Calculated properties

LiMgSc8Au2Zn4 in P2/m; DFT-r2SCAN; mean Au-site bond distance (CN = 8) 2.892 Å
Rh2Au4In7Sn in #6; DFT-r2SCAN; mean Au-site bond distance (CN = 8) 2.861 Å